r2SCAN+SOC gives Au2GeSb [Pmmn] a DOS within ~0.2 eV of E_F of 0.389 states/eV per atom.
HSE predicts that a (10-10)-oriented film of TaW6 (around 10 Å thick, {541} surface in the parent cubic setting, substitutional Mo on the outermost W sites) has a DOS within ~0.2 eV of E_F of 0.451 states/eV per atom.
rMS-RPBEl gives an atomically thin sheet of Cl6IrLi2 [R-3] (layer count 2) a DOS within ~0.2 eV of E_F of 0.654 states/eV per atom, a spin polarisation near the Fermi level of -82.37 % and a largest local magnetic moment (spin contribution) of 0.609 μB.
HSE predicts that CMgTi2(11-20) surface [P63/mmc] (7.7 Å thick layer) has a DOS within ~0.2 eV of E_F of 0.525 states/eV per atom.
r²SCAN predicts that Si4TiW(100) surface [C2/m] (13.6 Å thick layer) has a DOS within ~0.2 eV of E_F of 0.481 states/eV per atom.
LDA gives the (010) surface of Rh2CuAl8 [C2/m] (20.4 Å film) a DOS within ~0.2 eV of E_F of 0.354 states/eV per atom.
HSE gives a sheet of TaSnPtS6 [Cm] (2 layers) a DOS within ~0.2 eV of E_F of 0.293 states/eV per atom.
r2SCAN+rVV10 gives Al5Fe(001) surface [Pmma] (20.8 Å thick layer) a DOS within ~0.2 eV of E_F of 0.372 states/eV per atom.